Simulation summary

PBEsol ΔSCF on r2SCAN+rVV10 geometries predicts that a surface Ru atom (bonded to H, 6 Al and 4 Ru, and to As of the adsorbate; 0.1 Å above the adsorbate-free surface's top heavy atom; one of 2 alike) beside reacted AsH3 (split into AsH (on Al and Ru) and 2 × H (on Ru)) on bare RuAl(110) surface (adsorbate coverage of 1.00 per nm²) (remark: its lab check passed, but had no case like this; other products may be lower) has a Ru 3d5/2 core-level shift with respect to the substrate line of 0.31 eV.